1. SiCl2 adsorbed on Si(100)-(2×1) with one OH and one H per dimer, all OH on the same side of the row, not dissociated, surface concentration 0.85E14 cm-2: r2SCAN+rVV10 (remark: not checked against measurements; at best metastable, as a reacted form is lower in r2SCAN+rVV10) ΔE_ads (negative means binding) -1.21 eV
2. SiH2F2 on tetragonal WSi2(112) with Si termination: r2SCAN+rVV10//rev-vdW-DF2 (remark: the same calculation in rev-vdW-DF2 missed its lab check) binding energy to the surface (negative if bound) -0.27 eV, reaction energy to form it from the gases HF, SiH4 and H2 -2.88 eV
3. AlMe2Cl adsorbed on α-quartz SiO2(0001) with 9.7 F per nm², coverage 0.70 per nm², intact: rev-vdW-DF2//r2SCAN+rVV10 (remark: not checked against measurements; counts from the monomer, though the vapour can be largely dimers; at best metastable, as a reacted form is lower in r2SCAN+rVV10) ΔE_ads (negative means binding) -0.42 eV
4. EtI adsorbed on hydroxylated α-Al2O3(0001), with 15.3 bridging OH per nm², not dissociated, surface concentration 0.73E14 cm-2: HSE06-D3//r2SCAN+rVV10 (remark: not checked against measurements) ΔE_ads (negative means binding) -0.63 eV
5. NH3 adsorbed on Ru(0001) precovered with 1.3 dmpd per nm², 1.59 nm² cell, dmpd: 2,4-dimethylpentadienyl: RPBE//rev-vdW-DF2 (remark: the same calculation in rev-vdW-DF2 missed its lab check on clean surfaces) binding energy to the surface (negative if bound) -0.29 eV
6. Hf(NMe2)4 adsorbed on amorphous Si2N2O with 1.7 NH2, 3.4 OH and 3.4 NH per nm², not dissociated, surface concentration 0.85E14 cm-2: ωB97M-V//r2SCAN+rVV10 (remark: not checked against measurements; one small patch, and a learned potential made the glass; the surface is metastable, as it has a lower form) ΔE_ads (negative means binding) -1.36 eV
7. HF on 1L h-BN, free-standing, not dissociated, surface concentration 0.74E14 cm-2: rev-vdW-DF2//r2SCAN+rVV10 (remark: not checked against measurements) ΔE_ads (negative means binding) -0.20 eV
8. CH3NHCH2CH2N(CH3)CH3 on Ni/Si-terminated NiSi(111): r2SCAN+rVV10//rev-vdW-DF2 (remark: the same calculation in rev-vdW-DF2 missed its lab check) binding energy to the surface (negative if bound) -2.14 eV, reaction energy to form it from the gases CH4, NH3 and H2 3.47 eV
9. CH3CH2CH3 on the Sc/Si-terminated ScSi(010) surface (c < a < b setting): r2SCAN+rVV10//rev-vdW-DF2 (remark: the same calculation in rev-vdW-DF2 missed its lab check; the program warned about an electronic state) binding energy to the surface (negative if bound) -0.57 eV, formation energy ΔEf with respect to gaseous CH4 and H2 0.94 eV
10. AlMe3 adsorbed on bare 4H-SiC(11-20), not dissociated, surface concentration 0.93E14 cm-2: rev-vdW-DF2//r2SCAN+rVV10 (remark: the same calculation in r2SCAN+rVV10 missed its lab check; counts from the monomer, though the vapour can be largely dimers) ΔE_ads (negative means binding) -2.96 eV
11. adsorbed atomic Cl on Al-terminated RuAl(100): RPBE//rev-vdW-DF2 (remark: the same calculation in rev-vdW-DF2 missed its lab check) binding energy to the surface (negative if bound) -3.91 eV, formation energy ΔEf with respect to gaseous HCl and H2 -1.71 eV
12. dicobalt hexacarbonyl tert-butylacetylene adsorbed on bare Ir(111), not dissociated, surface concentration 0.63E14 cm-2: rev-vdW-DF2 (remark: the same calculation in r2SCAN+rVV10 missed its lab check; at best metastable, as a reacted form is lower in r2SCAN+rVV10) ΔE_ads (negative means binding) -0.95 eV
13. ZrCp(NMe2)3 adsorbed on Si0.5Ge0.5(100)-(2×1), with one H on each dimer atom, not dissociated, surface concentration 0.82E14 cm-2: r2SCAN+rVV10 (remark: not checked against measurements; one random arrangement of the alloy) ΔE_ads (negative means binding) -0.70 eV
14. AlH2F on the (110) surface of tungsten: optB88-vdW//rev-vdW-DF2 (remark: the same calculation in rev-vdW-DF2 missed its lab check; some starts fell apart, so it may be short-lived) binding energy to the surface (negative if bound) -3.17 eV, ΔEf (vs. Al(s), HF(g), H2(g)) -3.84 eV
15. Y(EtCp)3 adsorbed on bare Cu(111), not dissociated, surface concentration 0.67E14 cm-2: r2SCAN+rVV10 (remark: this method missed its lab check) ΔE_ads (negative means binding) -1.64 eV
16. MeSH adsorbed on bare Co(0001), coverage 1.19 per nm², intact: vdW-DF2 (remark: the same calculation in r2SCAN+rVV10 missed its lab check; at best metastable, as a reacted form is lower in r2SCAN+rVV10) ΔE_ads (negative means binding) -0.47 eV